DFT results

Ca2Ir4InGe3 (C222), Ni substituting for Ir (site 1 of 3), 1 in 12 by HSE06 → ΔE_sub 0.85 eV
HfPd12In3 (P4/mmm), Li substituting for Pd (site 2 of 5), 1 in 24 by r²SCAN → ΔE_sub -0.53 eV
ordered CdS0.25Te0.75 (Pmm2), Cl dopant on a Te site (Cl_Te) (site 2 of 2), 1 in 12 by r²SCAN → ΔE_sub 0.29 eV
calcium gallate (CaGa2O4) (Fd-3m), Na dopant on a Ca site (Na_Ca), 1 in 4 by LDA (remark: doubtful: it includes the strain energy of another functional's geometry) → ΔE_sub 4.86 eV
WCl3Br (C2/m), Se substituting for Br, 1 in 6 by r²SCAN+D3(BJ) (remark: doubtful: it includes the strain energy of another functional's geometry) → ΔE_sub 1.18 eV
PdAl3 (Pnma), Sn substituting for Al (9-fold site), 1 in 24 by HSE06 → ΔE_sub 0.63 eV
Zr2BrCl5 (Amm2), S substituting for Br, 1 in 4 by HSE06+D3(BJ) (remark: doubtful: it includes the strain energy of another functional's geometry) → ΔE_sub 0.23 eV
Ag2Pd9Nb (P4/mmm), Li dopant on an Ag site (Li_Ag), 1 in 4 by SOGGA → ΔE_sub -0.68 eV
B2 CoAl (Pm-3m), In substituting for Al, 1 in 16 by PBEsol → ΔE_sub 2.07 eV
B2 ruthenium monosilicide, In dopant on a Ru site (In_Ru), 1 in 16 by MACE-MPA-0 (machine-learned potential) → ΔE_sub 4.79 eV
InZnPd2 (P4/mmm), Mg dopant on an In site (Mg_In), 1 in 8 by r²SCAN → ΔE_sub -0.66 eV
Ta4SrO11 (P6322), Y dopant on a Ta site (Y_Ta) (site 1 of 2), 1 in 8 by r²SCAN (remark: doubtful) → ΔE_sub 4.16 eV
In3Au4MgSr2 (C222), Li dopant on an Au site (Li_Au) (site 1 of 3), 1 in 12 by r²SCAN → ΔE_sub 0.23 eV
Ruddlesden-Popper barium orthostannate, Br dopant on an O site (Br_O) (next to 1 Sn), 1 in 20 by MACE-MPA-0 (machine-learned potential) → ΔE_sub 2.24 eV
La6As2SbBi3 (P-1), P dopant on a Bi site (P_Bi) (site 2 of 2), 1 in 9 by PET-MAD-S 1.6 (machine-learned potential) → ΔE_sub -0.68 eV
InLiRb2F6 (Fm-3m), Tl dopant on a Rb site (Tl_Rb), 1 in 8 by MACE-MPA-0 (machine-learned potential) → ΔE_sub 2.19 eV
GaSc2Y2N5 (R3m), Pb dopant on a Sc site (Pb_Sc) (site 2 of 2), 1 in 6 by HSE06 (remark: doubtful: it includes the strain energy of another functional's geometry) → ΔE_sub 7.48 eV
In6As5Sb (P-1), Ge substituting for As (site 2 of 3), 1 in 10 by HSE06 (remark: doubtful: it includes the strain energy of another functional's geometry) → ΔE_sub 0.92 eV
ordered Mg0.25Cd0.25Zn0.5Se (I-42m), Cu dopant on a Mg site (Cu_Mg), 1 in 5 by SCAN+rVV10 (remark: doubtful: it includes the strain energy of another functional's geometry) → ΔE_sub 3.08 eV
OsZrAs (P31m), Al dopant on an As site (Al_As) (next to 6 Os and 3 Zr), 1 in 9 by rSCAN (remark: doubtful: it includes the strain energy of another functional's geometry) → ΔE_sub -0.92 eV
Ag2Ba3 (R-3), Cs dopant on a Ba site (Cs_Ba) (14-fold site), 1 in 18 by HSE06 → ΔE_sub 0.76 eV
Ca2GeS4 (P21), As dopant on a S site (As_S) (site 3 of 4), 1 in 16 by r²SCAN+D3(BJ) → ΔE_sub 2.53 eV
Nb2AgF12, O substituting for F (site 3 of 6) in a sheet, 1 in 24 by r²SCAN → ΔE_sub 2.97 eV
Cr4WHf (F-43m), Cu dopant on a Cr site (Cu_Cr), 1 in 16 by rMS-RPBEl (remark: doubtful: it includes the strain energy of another functional's geometry) → ΔE_sub 0.49 eV